According to r2SCAN+rVV10, a neutral germanium-on-tellurium antisite (GeTe) (site 8 of 8) in Ge2Bi3SbTe8 (space group No. 1) (28-atom host supercell) has a mean radial displacement of the defect's first coordination shell (positive outward) of -0.177 Å and a maximum atomic displacement in the host lattice of 0.469 Å.

At the PBEsol level, a neutral copper vacancy defect (VCu) (4-fold site) in UCu2Si2 (space group No. 129) (30-atom host supercell) shows a mean radial displacement of the defect's first coordination shell (positive outward) of -0.144 Å and a maximum atomic displacement in the host lattice of 0.144 Å.

At the PBEsol level, a neutral palladium-on-nickel antisite (PdNi) (site 5 of 5) in CoPdNi5 (space group No. 107) (35-atom host supercell) shows a mean radial displacement of the defect's first coordination shell (positive outward) of 0.049 Å and a maximum atomic displacement in the host lattice of 0.063 Å.

At the r2SCAN level, a neutral indium vacancy defect (VIn) in In4NPAs2 (space group No. 111) (32-atom host supercell) (remark: doubtful: the result may have an error that comes from the set-up or the analysis) shows a mean radial displacement of the defect's first coordination shell (positive outward) of 0.342 Å.

According to HSE06, a neutral O vacancy (site 2 of 3) in KCr3O8 (space group P-1) (36-atom cell) has a mean radial displacement of the defect's first coordination shell (positive outward) of 0.858 Å and a maximum atomic displacement in the host lattice of 0.869 Å.

According to r2SCAN, a neutral Lu vacancy (site 1 of 2) in Lu2Te3 (space group Fddd) (40-atom cell) has a mean radial displacement of the defect's first coordination shell (positive outward) of -0.031 Å and a maximum atomic displacement in the host lattice of 0.256 Å.

According to r2SCAN, a neutral phosphorus-on-gallium antisite (PGa) in GaAl3PAs3 (space group No. 156) (32-atom host supercell) has a mean radial displacement of the defect's first coordination shell (positive outward) of 0.058 Å and a maximum atomic displacement in the host lattice of 0.068 Å.

At the r2SCAN level, a neutral zinc vacancy defect (VZn) (site 3 of 3) in Zn12In (space group No. 12) (26-atom host supercell) shows a mean radial displacement of the defect's first coordination shell (positive outward) of 0.017 Å and a maximum atomic displacement in the host lattice of 0.682 Å.

At the HSE06 level, a neutral selenium vacancy defect (VSe) (next to 4 Zn) in Cd3Zn5S5Se3 (space group No. 1) (32-atom host supercell) shows a mean radial displacement of the defect's first coordination shell (positive outward) of -0.121 Å and a maximum atomic displacement in the host lattice of 0.799 Å.

According to PBEsol, a neutral manganese-on-nickel antisite (MnNi) (site 3 of 3) in Mn2Fe3Ni5 (space group No. 10) (30-atom host supercell) (remark: doubtful) has a mean radial displacement of the defect's first coordination shell (positive outward) of -0.020 Å and a maximum atomic displacement in the host lattice of 0.103 Å.

According to PBEsol, a neutral Au-on-In antisite in Au7CuIn2Sb2 (space group C2/m) (24-atom cell) has a mean radial displacement of the defect's first coordination shell (positive outward) of -0.002 Å and a maximum atomic displacement in the host lattice of 0.063 Å.

According to PBEsol, a neutral boron vacancy defect (VB) in Sc2Co6B (space group No. 225) (36-atom host supercell) has a mean radial displacement of the defect's first coordination shell (positive outward) of -0.181 Å and a maximum atomic displacement in the host lattice of 0.181 Å.